Computed values

| formula | case | theory | remark | result |
|---|---|---|---|---|
| freestanding (010)-oriented HfO2 thin film 6 cation layers thick, cut from the ferroelectric orthorhombic Pca2_1 phase | P ∥ c, 3 H2O(ads) per face, 26 Å² cell | one-shot HSE06 on r2SCAN+rVV10 orbitals and geometries | not checked against measurements | relative energy (references: bulk monoclinic P21/c and free H2O, 0 K) -19.2 meV per cation; E_rel of the parent crystal (reference: bulk monoclinic P21/c) 71.9 meV per cation |
| unsupported 5-cation-layer Hf0.5Zr0.5O2 (101) slab cleaved from the tetragonal P42/nmc phase | cations ordered in alternating Hf and Zr planes, 1 H2O added to each face of the 45 Å² surface cell, Miller indices for a 3.6 × 3.6 × 5.2 Å cell | r2SCAN on r2SCAN+rVV10 geometries | not checked against measurements | relative energy (references: bulk monoclinic P21/c and free H2O, 0 K) 302.3 meV per cation; E_rel of the parent crystal (reference: bulk monoclinic P21/c) 114.1 meV per cation |
| a free-standing (100) film of 6 cation layers cut from monoclinic (P21/c) ZrO2 | with 3 H2O taken up on each face per 28 Å² cell | PBEsol on r2SCAN+rVV10 geometries | not checked against measurements | relative energy (references: bulk monoclinic P21/c and free H2O, 0 K) -141.5 meV per cation |